First-principles data

crystal; space group; functional; result
HgSn2As2; R-3m; r2SCAN+rVV10, from the optical spectrum; plasma energy of the free electrons 5.51 eV
Zn₂HgMg₂Se₅; C2; hybrid DFT (HSE06); "calculated least direct gap 2.22 eV; calculated band gap with spin-orbit coupling 2.09 eV; density 5.03 g/cm³; energy above competing phases 12 meV/atom"
PbZrO₃ (lead zirconate); Amm2; DD-RSH-CAM with spin-orbit coupling; calculated band gap 3.95 eV
PtSc₄Ge₃(111) slab; Pmm2; DFT (r2SCAN); surface energy 1.10 J/m2